At the RPBE//r2SCAN+rVV10 level, the etch step *NiCl + *Cl → NiCl2(g) (the Ni is an adatom, and takes Cl from the terrace) on NiAl(110) surface carrying 4.3 Cl atoms per nm² on its terrace (surface unit cell of 0.92 nm²) (remark: not checked against measurements; its electronic state is in doubt) shows an E_a from the initial state of the path of 0.27 eV. At the HSE06 hybrid DFT level, extra H atom at an interstitial site near the amorphous HfO2/amorphous SiO2 interface (0.8 Å from interface 1 in a-SiO2, bonded to 1 O for q = +1 and to 1 Hf for q = -1) (remark: one site in one model; includes a wider rearrangement of the stack; the H stays a proton, with its electrons on the stack's own atoms; not converged with the cell's size; this method missed its lab check) shows a Hubbard U of the defect level, U_eff, with q = 0 as the middle charge state of -2.45 eV. At the LAK on r2SCAN geometries level, an O atom (bonded to 1 In and 3 Zn at 1.92 to 2.14 Å) in amorphous In-Ga-Zn oxide (In:Ga:Zn = 5:1:6) (defect-free, quenched sample 2) (remark: such values missed their lab check; a learned potential made the glass) shows a nuclear quadrupole coupling constant C_Q of ¹⁷O of -3.08 MHz. According to transition-state theory on PBEsol, an isolated Co adatom on Mo(100) (remark: the same calculation in r2SCAN+rVV10 missed its lab check on barriers; functionals disagree on its spin) has a hopping rate per path in the second easiest direction at 25 °C of 1.2e-10 s⁻¹, a hopping rate per path in the second easiest direction at 100 °C of 4.1e-06 s⁻¹, a hopping rate per path in the second easiest direction at 250 °C of 0.59 s⁻¹ and a hopping rate per path in the second easiest direction at 400 °C of 430 s⁻¹. According to DFT (PBEsol), zb-GaN:Li,Nb with Li on 12.5% and Nb on 12.5% of cation sites (fully relaxed, single Ga36Li6Nb6N48 SQS) (remark: the same calculation in HSE06 missed its lab check) has a computed E_g (counting any defect levels) of 0.81 eV. According to CCSD(T)//ωB97X-D3(BJ), the gas-phase dissociative electron attachment e⁻ + BMe2F → BMe2 + F⁻ (remark: not checked against measurements) has a thermochemical reaction threshold ΔE(0 K) of 3.96 eV. At the r2SCAN+rVV10 level, AlN in the NaCl (B1) structure containing 33.3% magnesium and 16.7% vanadium on the metal sites (fully relaxed, single Al24Mg16V8N48 SQS) shows a mean Al charge state from Bader partitioning, positive for electron loss of 2.53 e, a mean V charge state from Bader partitioning, positive for electron loss of 2.01 e, a mean Mg charge state from Bader partitioning, positive for electron loss of 1.71 e and a mean N charge state from Bader partitioning, positive for electron loss of -2.17 e. At the transition-state theory on optB88-vdW//r2SCAN+rVV10 level, the reaction O-H* + Hf(NMe2)4 → O-Hf(NMe2)3* + HNMe2 (Hf(NMe2)4 = tetrakis(dimethylamido)hafnium) at a full inhibitor layer of trimethoxy(propyl)silane (bound by Si(nPr)(OMe)3 + H* → SiC5H13O2* + CH4O; 1.6 per nm²) on OH-terminated amorphous Ta2O5 (4.7 OH nm⁻²) (lateral cell area 1.27 nm², under 10 Pa of gas) (remark: not checked against measurements; one patch of a glass that a learned potential made; other bonds change too; the slab has a lower form; with estimated vibrations) shows a log10 of net reaction events per site per second at 150 °C, disregarding competing reactions of 4.1, a log10 of net reaction events per site per second at 250 °C, disregarding competing reactions of 4.1 and a log10 of net reaction events per site per second at 350 °C, disregarding competing reactions of 3.8. According to ωB97M-V//ωB97X-D3(BJ), the gas-phase dissociative ionization e⁻ + Ir(SiH3)(CO) → Ir(SiH3) + CO⁺ + 2 e⁻ (remark: not checked against measurements; includes a large, rough spin-orbit shift) has a thermochemical reaction threshold ΔE(0 K) of 16.38 eV. At the transition-state theory on rev-vdW-DF2//r2SCAN+rVV10 level, acetic acid adsorbed on β-Si3N4(0001) with 6.0 × 10¹⁴ cm⁻² OH and 6.0 × 10¹⁴ cm⁻² NH (1.50 nm² surface unit cell) (remark: not checked against measurements; the slab has a lower form) shows an Arrhenius activation energy for molecular desorption (250 °C) of 0.62 eV, a base-10 logarithm of the rate constant for desorption of the intact molecule in s⁻¹ at 150 °C of 9.2, a base-10 logarithm of the rate constant for desorption of the intact molecule in s⁻¹ at 250 °C of 10.6, a base-10 logarithm of the rate constant for desorption of the intact molecule in s⁻¹ at 350 °C of 11.6 and a base-10 logarithm of the rate constant for desorption of the intact molecule in s⁻¹ at 450 °C of 12.3. According to harmonic transition-state theory on r2SCAN+rVV10//rev-vdW-DF2, SiClN(C(CH3)(NCH(CH3)2))(CH(CH3)2)* → iPr-amd* + SiCl* on the Co/Si-terminated CoSi(100) surface (iPr-amd: N,N'-diisopropylacetamidinate) (remark: the same calculation in rev-vdW-DF2 missed its lab check on barriers; the slab's lower magnetic state isn't used) has a 200 °C forward rate constant, log10(k/s⁻¹) of 10.9, a 300 °C forward rate constant, log10(k/s⁻¹) of 11.2, a 400 °C forward rate constant, log10(k/s⁻¹) of 11.4 and a common logarithm of the rate constant of the back reaction in s⁻¹ per site, at 300 °C and unit coverages of 8.3. At the rev-vdW-DF2 level, CH2CCH on the mixed cobalt/silicon-terminated CoSi2 (110) surface shows a total net Bader charge summed over the adsorbate atoms of -1.58 e, a work-function difference between the surface with and without the adsorbate, one adsorbate per 1.21 nm² of -0.33 eV and a highest harmonic wavenumber of the adsorbate of 3089 cm^-1. At the r2SCAN+rVV10 level, (dimethylamino)trimethylsilane adsorbed on Si0.5Ge0.5(100)-(2×1), with one H on each dimer atom (1.22 nm² cell) (remark: one random arrangement of the alloy) shows a d(N_ads–H_surf), shortest of 2.22 angstrom. According to r2SCAN on HSE06 geometries, a substitutional C impurity at the O site (CO) in periclase (MgO) (charge 0, spin 1, about D3d symmetry, nucleus: O with 6 Mg at 2.10 Å, 5.95 Å from the atom with the most spin, mean of 6 alike) (remark: in a test radical the isotropic part was over 25% off the all-electron value) has an isotropic part of the ¹⁷O hyperfine tensor of -0.35 MHz and a ¹⁷O anisotropic hfi parameter (A∥ − a)/2 of -0.19 MHz. At the r2SCAN-D4//PBE0-D3(BJ) level, the gas-phase reaction Si(CH2SiMe3)Cl3 → SiCl3 + CH2SiMe3 shows a bond dissociation enthalpy (BDE) at 298 K of 363.2 kJ mol⁻¹. According to PBE0-D3(BJ)//ωB97X-D3(BJ), the gas-phase dissociative ionization e⁻ + MoOCl(NMe2) → MoCl(NMe2)⁺ + O + 2 e⁻ (remark: not checked against measurements; a ground state's spin is unsure) has a thermochemical reaction threshold ΔE(0 K) of 13.17 eV.